DFT results

Compound; System; Theory; Center-to-ligand Se-N separation [Å]; Angle subtended at Se by two N atoms [degrees]
gaseous Se(NCO)2⁻; doublet, anion of: bis(isocyanato)selenium; ωB97X-D3(BJ); 2.066; 159